Calculated properties

Calculations on a Se-on-S substitution (Se_S) in Zn2BeSTe2 (P63mc) (1/8 substitution) with HISS yield a calculated width of the largest electronic gap close to EF of 1.891 eV and a calculated E_gap (HOMO-LUMO) of 1.891 eV. Calculations on LaCu3S3 (R-3) with HSE yield a calculated width of the largest electronic gap close to EF of 2.204 eV and a calculated E_gap (HOMO-LUMO) of 2.204 eV.